Computed values

Crystal; Symmetry; Theory; a [Å]; Lattice parameter b [Å]; Unit-cell edge length c [Å]
PdAu4Al; Amm2; DFT-r2SCAN; 4.106; 4.022; 11.98